First-principles data

When ScPd$_2$Sn (P6$_3$/mmc) is calculated with r2SCAN+SOC, the electronic density of states near the Fermi level (within about 0.2 eV) is 0.467 states/eV per atom.
When Ca2Pt7CuP3 (I-4m2) is calculated with DFT (LDA), the electronic density of states near the Fermi level (within about 0.4 eV) is 0.437 states/eV per atom.
When the (110) face of AgCuIn$_2$Bi$_2$ (F222) (9.7 Å thin film) is calculated with r2SCAN+SOC, the electronic density of states near the Fermi level (within about 0.2 eV) is 0.423 states/eV per atom.
We ran DFT-PBEsol on P$_\text{Si}$ (site 2 of 9) in GeSi$_9$C$_2$ (Pmm2) (1 of 36 replaced) and found that its ΔE$_{sub}$ is -0.41 eV.
We ran DFT-r2SCAN on a (100) film of BaMgAsF (about 11 Å thick (on the ordered crystal's own axes), with P for the outermost As) and found that its electron affinity is 2.05 eV.
We ran DFT-PBEsol on Ca$_\text{Zr}$ (q = 0) in CaZrCu$_2$ (P4/mmm) (32-atom cell, chemical potentials of the pure elements) and found that its ΔE$_f$ is 0.32 eV.
When the (110) face of Nb$_5$Se$_4$ (I4/m) (7.0 Å thin film) is calculated with BLYP (remark: doubtful: the average over energy may be far from the value at the Fermi level itself, and can even change the other way), the electronic density of states near the Fermi level (within about 0.2 eV) is 0.772 states/eV per atom.
We ran DFT-PBEsol on a (100) film of ScPd$_7$Ge$_2$ (≈8-Å-thick layer with the outermost Pd substituted by Ni, indices in the ordered crystal's lattice basis) (remark: doubtful: the cells may differ in a second way, such as a distortion that only some of them made, so their differences needn't come from the stated change) and found that its electronic density of states near the Fermi level (within about 0.2 eV) is 0.572 states/eV per atom.
When the (010) surface of TaRu3Co2Al4 (Amm2) (8.4 Å film) is calculated with DFT-r2SCAN, the electronic density of states near the Fermi level (within about 0.2 eV) is 0.494 states/eV per atom, the spin polarisation in the vicinity of the Fermi level is 7.82 % and the maximum local spin moment is 1.554 μ_B.
When Ga6Al2As7Sb (Cm) is calculated with DFT-PBEsol, the ΔH$_f$ is -0.29 eV/atom.
We ran DFT-r2SCAN on Mg2Pb2TeSSe2 (P-1) and found that its orientationally averaged effective hole mass (harmonic average) is 0.786 mₑ and its enthalpy of mixing ΔH$_{mix}$ from the C2/m end members MgPbSSe and MgPbTeSe is 27.26 meV per atom.
When C substituting for O (4-fold site) in post-perovskite MgGeO3 (Cmcm) (1 in 30) is calculated with DFT-r2SCAN, the ΔE$_{sub}$ is 8.38 eV.
When Cd2ZnS2Te (Imm2) is calculated with DFT-HSE06, the lattice constant a is 4.186 Å, the lattice parameter b is 4.249 Å, the unit-cell edge length c is 17.90 Å, the ρ$_{calc}$ is 5.027 g/cc, the nearest-neighbor distance averaged over all atoms is 2.526 Å and the shortest nearest-neighbor distance is 2.426 Å.
When a neutral O vacancy (site 1 of 3) in KGaCr2O8 (C2/m) (36-atom cell) is calculated with r2SCAN+rVV10 (remark: doubtful: differences from other cells or methods may come from unequal k-meshes, smearings or other settings), the maximum local spin moment is 1.398 μ_B.
When Cl$_\text{Se}$ (site 1 of 2) in TiPt$_2$S$_2$Se$_4$ (P$\bar{3}$m1) (1 of 16 replaced) is calculated with HSE06+D3(BJ) (remark: doubtful: it includes the strain energy of another functional's geometry), the ΔE$_{sub}$ is 0.62 eV.
When Y$_4$ScSb$_5$ (I4/m) is calculated with DFT-r2SCAN, the lattice constant a is 9.715 Å, the unit-cell edge length c is 6.158 Å, the ρ$_{calc}$ is 5.769 g/cc, the nearest-neighbor distance averaged over all atoms is 3.031 Å and the shortest nearest-neighbor distance is 2.993 Å.
We ran DFT-HSE06 on RuCo$_2$GeSi$_2$ (P4mm) (remark: doubtful: it includes the strain energy of another functional's geometry) and found that its ΔH$_f$ is -0.33 eV/atom.
When Y$_4$RuNi$_3$ (P4/mmm) is calculated with DFT-PBEsol, the electronic density of states near the Fermi level (within about 0.4 eV) is 0.562 states/eV per atom.
We ran HSE12s on Au$_3$In$_2$Bi$_2$ (C2/m) and found that its electronic density of states near the Fermi level (within about 0.2 eV) is 0.356 states/eV per atom.
We ran MS0 on the (100) face of Y$_3$Cu$_2$ (Cmmm) (4.4 Å thin film) and found that its workfunction is 2.96 eV.
We ran DFT-PBEsol on Y$_2$Ir$_4$Ge$_3$Si (P$\bar{4}$m2) and found that its electronic density of states near the Fermi level (within about 0.4 eV) is 0.485 states/eV per atom.
When the (010) face of Cd$_2$HgZn$_2$S$_5$ (Cm) (6.0 Å thin film) is calculated with DFT-r2SCAN, the ionization potential is 6.06 eV.
We ran DFT-PBEsol on Cu$_\text{Nb}$ in fergusonite GdNbO$_4$ (with 25% copper) and found that its lattice constant a is 6.940 Å, its lattice parameter b is 11.01 Å, its unit-cell edge length c is 5.033 Å, its average bond length at the dopant site (4 nearest neighbors) is 1.867 Å and its change in cell volume per atom is -1.410 %.
We ran MS-PBEl on Ni$_2$BiSbAsP (P2$_1$) (remark: doubtful: it includes the strain energy of another functional's geometry) and found that its ΔH$_f$ is -0.15 eV/atom.
We ran DFT-HSE06 on the (0001) face of CaAu$_3$Zn$_3$ (P6$_3$/m) (8.4 Å thin film) and found that its workfunction is 3.59 eV.
When Hf$_2$TiSnTe$_8$ (P2/m) is calculated with vdW-DF-cx, the electronic density of states near the Fermi level (within about 0.4 eV) is 0.400 states/eV per atom.
When As$_\text{O}$ in cubic double perovskite Sr$_2$AlTaO$_6$ (1 of 24 replaced) is calculated with DFT-r2SCAN, the calculated widest band gap in the vicinity of the Fermi level is 2.434 eV and the calculated energy gap between occupied and unoccupied states is 0.000 eV.
When Sc$_2$Cu$_2$Zn$_3$ (C2/m) is calculated with DFT-PBEsol, the wavenumber of the lowest-lying optical phonon at the Brillouin zone centre (negative if imaginary) is 87.71 cm^-1.
When a neutral Si vacancy in Hf6Si2P (P31m) (54-atom cell) is calculated with DFT-r2SCAN, the electronic density of states near the Fermi level (within about 0.4 eV) is 0.397 states/eV per atom.
We ran DFT-PBEsol on the (010) face of Ag$_3$SeF$_2$ (Immm) (5.2 Å thin film) (remark: doubtful) and found that its workfunction is 5.23 eV.
We ran DFT-r2SCAN on the (010) surface of BaWN3 (C2/m) (7.7 Å film) and found that its electron affinity is 1.75 eV.
When H$_\text{i}$ (q = 0) in Hf$_{10}$PtSb$_5$ (C2) (32 atoms per supercell) is calculated with TM, the electronic density of states near the Fermi level (within about 0.4 eV) is 0.613 states/eV per atom.